Calculated properties

| Compound | Space group | System | Method | Remark | Result |
|---|---|---|---|---|---|
| NiSi | Pnma | W on Si's site, rich limits set by the pure elements or spontaneous vacancies, ignoring other compounds | r2SCAN | not checked against measurements | solution energy (Ni-rich, W from bulk W) 2.34 eV; solution energy (Si-rich, W from bulk W) 3.28 eV |
| TiSi | Pnma | H trapped at a vacancy of Ti, H next to 3 Ti and 4 Si, including the vacancy's formation, H taken from H2 gas, removed Ti referred to the pure element | r2SCAN+rVV10 on rescaled r2SCAN geometries | not checked against measurements | solution energy (without zero-point energy) 3.42 eV; solution energy (with zero-point energy from r2SCAN) 3.44 eV |
| tetragonal CuAl2 (copper dialuminide) | I4/mcm, tetragonal | F at a vacancy trap on the Cu sublattice, vacancy creation plus F insertion beside 2 Al, HF dissociating to supply F and give off H2, removed Cu at the pure element's chemical potential | RPBE on rescaled r2SCAN geometries | not checked against measurements; a site further from the vacancy may bind it more | solution energy (without zero-point energy) 1.12 eV; solution energy (with zero-point energy from r2SCAN) 1.07 eV |
| In atom dissolved interstitially in amorphous Al2O3 | - | q = 0, average of the lowest-energy sites of the cells | r2SCAN+rVV10 on r2SCAN geometries | not checked against measurements; a learned potential made the glass | solution energy (against bulk In) 2.54 eV; solution energy (against a free In atom) -0.10 eV |
| an extra In atom in amorphous Al3O3N | - | charge 0, mean over cells' lowest sites | DD-PBE0 on r2SCAN geometries | not checked against measurements; a learned potential made the glass; charge or spin leaves the guest in some cells; an electronic state is unsure | solution energy (against a free In atom) 1.54 eV |
| interstitial La in OH-containing a-SiO2 at one OH group per six Si | - | q = 0, average of the lowest-energy sites of the cells | r2SCAN+rVV10 on r2SCAN geometries | not checked against measurements; the glass is a bond-switching model | solution energy (against bulk La) -1.95 eV; solution energy (against a free La atom) -6.16 eV |
| lanthanum interstitial in amorphous SiOCN with 11% hydrogen | - | charge state +3, E_F at midgap, averaged over the lowest-energy site of each cell | PBEsol on r2SCAN geometries | not checked against measurements; the glass is a bond-switching model | solution energy (against bulk La) 0.79 eV; solution energy (against a free La atom) -3.95 eV |
| cubic RuSi (ruthenium monosilicide) | Pm-3m, cubic | B at a vacancy trap on the Ru sublattice, B next to 2 Si and 4 Ru, host Si displaced off the lattice sites, including the vacancy's formation, B taken from α-rhombohedral B, removed Ru referred to the pure element | RPBE on rescaled r2SCAN geometries | not checked against measurements | solution energy (without zero-point energy) 3.73 eV |
| non-crystalline HfO2 | - | one N2 molecule, lowest-energy site in one cell, centered 2.47 Å from the nearest atom of the pristine glass, shortest contact N–O 2.50 Å | r2SCAN+rVV10 | not checked against measurements; a learned potential made the glass; for the intact gas, which may also react with the glass | solution energy (from the free gas, negative if bound) 0.48 eV; zero-point correction to the solution energy 0.07 eV |
| cubic Ta (tantalum) | Im-3m, cubic | O–vacancy complex, vacancy creation plus O insertion beside 5 Ta, H2O dissociating to supply O and give off H2 | r2SCAN | not checked against measurements | solution energy (without zero-point energy) 0.52 eV; solution energy (with zero-point energy) 0.30 eV |
| orthorhombic Ni2Si (dinickel silicide) | Pnma, orthorhombic | interstitial F atom (F_i), F absorbed from F2 gas into its preferred site, coordinated to 1 Si and 3 Ni | RPBE on rescaled r2SCAN geometries | not checked against measurements | solution energy (without zero-point energy) 1.27 eV; solution energy (with zero-point energy from r2SCAN) 1.30 eV |
| hexagonal VN (vanadium nitride) | P-6m2, hexagonal | substitutional Cu on the N site (Cu_N), chemical potentials bounded by the elemental phases or spontaneous vacancy formation, competing compounds not considered | optB86b-vdW on r2SCAN geometries | not checked against measurements | solution energy (V-rich, Cu from bulk Cu) 5.95 eV; solution energy (N-rich, Cu from bulk Cu) 8.69 eV |